Computed values

Within DFT-PBE, LaY3Mn4Si4 (space group P4mm) is found to have a lattice constant a of 3.928 Å and a lattice constant c of 14.87 Å.

ZrMoSi (space group P-62m) (at 3 GPa) was studied in DFT-PBEsol, where its lattice constant a equals 6.988 Å, its lattice constant c equals 3.450 Å, its density equals 7.350 g/cm³, its mean distance to the nearest neighbour equals 2.608 Å and its mean distance from the Mo site to its 12 nearest neighbours equals 2.864 Å.